First-principles data

Ba2O7V2 (C2/m, #12); PET-OMAD-S (machine-learned potential) (remark: without LO-TO splitting); highest phonon wavenumber at q = 0 (without LO–TO splitting) 880 1/cm